Computed values

## Ru substituting for W at the (112)[1-10] symmetric tilt grain boundary in C11b WSi2, one solute atom per 0.82 nm²
PBEsol results
remark: not checked against measurements
lowest segregation energy, referenced to a substitutional site in bulk WSi₂ (negative values favour segregation): -0.37 eV

## B in place of Si at the WSi₂(110) (tetragonal) / TiN(111) (Ti-terminated) coincidence interface, solute at an Si site, 0.6 Å from the interface plane, 0.71 nm² of interface per solute atom, matching 4:9 surface unit cells, rotated 0.2°, TiN at 1.2% and 0.4% strain
r2SCAN results
remark: not checked against measurements; an idealized interface, with no sites tried inside the TiN
energy of the segregated solute minus that of the solute on a substitutional site in bulk WSi₂: -0.25 eV